Calculated properties

| Crystal | Case | Theory | Remark | 200 °C forward rate constant, log10(k/s⁻¹) | 300 °C forward rate constant, log10(k/s⁻¹) | 400 °C forward rate constant, log10(k/s⁻¹) |
|---|---|---|---|---|---|---|
| reaction SiH2Cl2* → SiH2Cl* + Cl* on Si-terminated CoSi2(111) precovered with 2.7 Me-amd per nm² | 1.49 nm² cell, Me-amd: N,N'-dimethylacetamidinate | harmonic transition-state theory on RPBE//rev-vdW-DF2 | the layer has a lower arrangement that the search missed; the barrier may be too low, as DFT didn't follow the whole path; the reactant is unbound in this method, so this means little | 7.6 | 8.4 | 8.9 |